Computed values

Compound, Symmetry, Method, Absorption cross section per unit volume of a small sphere in water from 400 to 700 nm [μm²/μm³], Absorption cross section per unit volume of a small sphere in water from 700 to 1350 nm [μm²/μm³]
hexagonal C2Nb4SnZn, No. 187, r²SCAN, 14, 5.1
tetragonal Co2MoPt, No. 119, r²SCAN, 6.8, 3.1
orthorhombic IrV5, No. 65, r²SCAN, 9.6, 3.4
trigonal BaLaPd2Sb2, No. 164, r2SCAN+rVV10, 19, 6.8
hexagonal BiN2Sc4Sn, No. 187, r²SCAN, 20, 4.8
monoclinic Ba2GePt6Sn, No. 12, r²SCAN, 17, 5.8
Ca2PtSi3, P6/mmm, r²SCAN, 11, 11
rhombohedral AuMg4Zn3, No. 166, r²SCAN, 8.8, 1.2